Relaxed structures from a DFT study of the reaction Cu(P(CH3)3)(Cp)* → Cu(cyclo[CCHCHCHCH])(P(CH3)3)* + H* on Al-terminated θ-CuAl2(001) precovered with 3.3 (Cp) per nm²

They can include metastable forms and reference structures, such as a clean host or a free molecule. Learned potentials proposed many of the starting structures, and made any amorphous part.

A slab (Al80C30Cu30H30), relaxed in rev-vdW-DF2 with the first 60 atoms held:
170
Lattice="13.5152 0 0 0 13.5152 0 0 0 27.5" pbc="T T F"
Al 2.275 0.068 6
Al 5.474 0.428 6
Al 13.447 2.275 6
Al 3.131 2.635 6
Al 7.681 2.771 6
Al 10.88 3.131 6
Al 5.338 4.978 6
Al 8.537 5.338 6
Al 13.087 5.474 6
Al 2.771 5.834 6
Al 10.744 7.681 6
Al 0.428 8.041 6
Al 4.978 8.177 6
Al 8.177 8.537 6
Al 2.635 10.384 6
Al 5.834 10.744 6
Al 10.384 10.88 6
Al 0.068 11.24 6
Al 8.041 13.087 6
Al 11.24 13.447 6
Cu 0 0 7.218
Cu 9.461 1.352 7.218
Cu 5.406 2.703 7.218
Cu 1.352 4.055 7.218
Cu 10.812 5.406 7.218
Cu 6.758 6.758 7.218
Cu 2.703 8.109 7.218
Cu 12.164 9.461 7.218
Cu 8.109 10.812 7.218
Cu 4.055 12.164 7.218
Al 3.987 0.924 8.435
Al 7.186 1.284 8.435
Al 11.736 1.419 8.435
Al 1.419 1.779 8.435
Al 9.393 3.627 8.435
Al 12.591 3.987 8.435
Al 3.627 4.122 8.435
Al 6.826 4.482 8.435
Al 1.284 6.33 8.435
Al 4.482 6.69 8.435
Al 9.033 6.826 8.435
Al 12.232 7.186 8.435
Al 6.69 9.033 8.435
Al 9.889 9.393 8.435
Al 0.924 9.529 8.435
Al 4.122 9.889 8.435
Al 12.096 11.736 8.435
Al 1.779 12.096 8.435
Al 6.33 12.232 8.435
Al 9.529 12.591 8.435
Cu 0 0 9.653
Cu 9.461 1.352 9.653
Cu 5.406 2.703 9.653
Cu 1.352 4.055 9.653
Cu 10.812 5.406 9.653
Cu 6.758 6.758 9.653
Cu 2.703 8.109 9.653
Cu 12.164 9.461 9.653
Cu 8.109 10.812 9.653
Cu 4.055 12.164 9.653
Al 8.01 13.068 10.743
Al 5.471 0.401 10.761
Al 13.466 2.264 10.812
Al 7.677 2.83 10.793
Al 10.92 3.108 10.811
Al 5.272 4.976 10.766
Al 13.103 5.478 10.802
Al 10.716 7.669 10.809
Al 0.428 8.029 10.8
Al 8.162 8.522 10.834
Al 0.116 11.207 10.841
Al 2.298 0.096 10.88
Al 3.124 2.624 10.945
Al 8.537 5.391 10.863
Al 2.717 5.821 10.878
Al 4.941 8.173 10.852
Al 5.824 10.737 10.86
Al 10.368 10.888 10.933
Al 11.224 13.446 10.949
Al 2.674 10.335 10.964
Cu 13.491 0.012 12.147
Cu 9.428 1.394 12.064
Cu 5.404 2.656 12.086
Cu 1.35 4.043 12.12
Cu 10.776 5.387 12.133
Cu 6.736 6.742 12.108
Cu 12.14 9.425 12.12
Cu 8.07 10.778 12.139
Cu 2.666 8.036 12.198
Cu 4.099 12.116 12.158
Al 7.131 1.04 12.927
Al 9.252 3.646 13.045
Al 12.341 7.042 13.016
Al 6.493 9.018 13.046
Al 1.733 12.03 13.046
Al 12.538 3.884 13.06
Al 6.717 4.474 13.097
Al 4.449 6.452 13.062
Al 9.786 9.127 13.063
Al 12.172 11.673 13.162
Al 9.208 12.687 13.191
Al 4.378 0.724 13.333
Al 11.609 1.368 13.388
Al 1.02 1.885 13.378
Al 3.6 3.864 13.431
Al 8.917 6.627 13.439
Al 0.697 8.904 13.434
Al 1.497 6.081 13.528
Al 3.969 9.831 13.462
Al 6.283 11.938 13.587
C 1.724 11.1 14.841
C 10.205 12.775 14.943
C 3.264 2.741 15.099
C 11.421 11.839 15.096
C 10.838 0.642 15.189
C 0.802 9.922 15.218
C 3.111 10.555 15.216
C 4.088 1.469 15.263
C 1.836 2.225 15.281
H 7.784 11.205 15.308
H 13.271 10.177 15.425
H 11.173 10.801 15.366
H 10.136 1.433 15.499
H 1.611 7.27 15.512
H 3.855 11.327 15.458
H 1.494 11.953 15.52
H 5.138 1.592 15.565
H 1.103 2.973 15.623
C 1.518 6.173 15.599
C 8.671 6.575 15.611
C 6.837 11.686 15.609
H 12.774 5.97 15.734
H 8.048 5.69 15.756
H 10.737 5.703 15.777
C 10.106 6.59 15.789
C 8.218 7.924 15.816
H 7.176 8.237 15.843
H 9.496 12.56 15.772
H 7.537 0.323 15.923
H 3.493 3.426 15.94
C 10.506 7.909 16.004
C 9.339 8.736 16.014
C 12.31 12.561 16.028
C 11.967 0.362 16.085
C 3.263 0.568 16.069
C 1.97 1.002 16.078
C 0.234 5.685 16.124
H 11.53 8.248 16.157
H 9.316 9.804 16.229
C 1.522 9.26 16.323
C 2.84 9.597 16.299
C 6.956 12.992 16.29
H 3.591 5.833 16.448
H 5.767 9.83 16.357
C 2.525 5.615 16.506
C 6.019 10.876 16.522
H 3.635 13.172 16.538
H 1.138 0.483 16.55
H 13.15 12.105 16.553
H 12.487 1.131 16.662
H 1.059 8.566 17.026
H 3.6 9.197 16.972
C 0.478 4.861 17.197
C 1.898 4.833 17.444
C 6.213 12.961 17.44
C 5.634 11.646 17.588
H 13.241 4.33 17.782
H 6.071 0.276 18.132
H 2.385 4.268 18.239
H 4.994 11.33 18.411
